formula & system & method & remark & result \\
\hline
the gas-phase reaction SbMe2(SiH3) → SbMe2 + SiH3 & - & PBE0-D3(BJ) & - & bond dissociation energy at 298 K (as an enthalpy) 240.1 kJ/mol; entropy of reaction at 298 K and 1 bar 154 J/(mol K) \\
pristine anatase TiO2(101) & etch step *TiF3 + HF(g) → *TiF3-F + H (on 1 O) (HF splitting its H-F bond; once the site has reacted with 3 HF), in-plane supercell area: 1.16 nm2 & transition-state theory on r²SCAN+rVV10 & not checked against measurements; a lower path may exist & log10 of the rate per vacant site in s⁻¹ for barrier crossing from the gas phase, 1 Torr and 250 °C 3.7; log10 of the rate per vacant site in s⁻¹ for barrier crossing from the gas phase, 1 Torr and 600 °C 3.4; base-10 logarithm of the forward rate constant in s⁻¹ at 25 °C, with the adsorbed state as the initial state -1.5; base-10 logarithm of the forward rate constant in s⁻¹ at 250 °C, with the adsorbed state as the initial state 5.0; base-10 logarithm of the forward rate constant in s⁻¹ at 600 °C, with the adsorbed state as the initial state 8.5 \\
gaseous Mo(NtBu)2Me2 & name: bis(tert-butylimido)dimethylmolybdenum & B2GP-PLYP-D3(BJ)//ωB97X-D3(BJ) & not checked against measurements & E(neutral) − E(anion) with both at the neutral equilibrium geometry -0.16 eV; EA_ad 0.52 eV; vertical detachment energy (VDE) of the anion 1.01 eV \\
cubic diamond (C) & migration of the In_C–V_C pair, path: the lowest for long-range travel, charge +1 & DD-r²SCAN & - & diffusion barrier 11.3 eV \\